DFT results

Q: What does rev-vdW-DF2//r2SCAN+rVV10 give for the ligand transfer F* + SiHCl(CH3)2 → Cl* + SiHF(CH3)2, which hands Cl to a top Hf atom (originally bonded to 6 F) on amorphous HfOF2 (1.39 nm² cell) (remark: not checked against measurements; one site of one small amorphous model)?
A: The ΔE of the deepest bound state found vs. the separated reactants is -1.12 eV and the ΔE from the most strongly bound state found to the isolated products is 1.03 eV.

Task: estimate the ωB97M-V//r2SCAN+rVV10 result for the ligand transfer F* + B(CH3)3 → CH3* + BF(CH3)2, which hands CH3 to a top Ga atom (originally bonded to 5 F) on GaF3(01-12) at its fivefold site (2.01 nm² surface cell) (remark: not checked against measurements).
Answer: ΔE of the deepest bound state found vs. the separated reactants -1.53 eV and ΔE from the most strongly bound state found to the isolated products 1.45 eV

Q: What does RPBE//r2SCAN+rVV10 give for the ligand transfer F* + AlCl3 → Cl* + AlFCl2, which hands Cl to the added Al atom (originally bonded to 5 F) on α-AlF3(01-12) + 1 AlF3 (1.92 nm² surface cell) (remark: not checked against measurements)?
A: The ΔE of the deepest bound state found vs. the separated reactants is -1.46 eV and the ΔE from the most strongly bound state found to the isolated products is 1.55 eV.

Task: estimate the r2SCAN+rVV10 result for the ligand transfer F* + SiCl4 → Cl* + SiFCl3, which hands Cl to a top In atom (originally bonded to 6 F) on InF3(01-12) (1.17 nm² cell) (remark: not checked against measurements).
Answer: ΔE of the deepest bound state found vs. the separated reactants -1.30 eV and ΔE from the most strongly bound state found to the isolated products 0.44 eV